First-principles data

* PrAg2Ge2 in I4/mmm: DFT (r2SCAN) permittivity at 633 nm (ε1) -0.13, permittivity at 633 nm (ε2) 14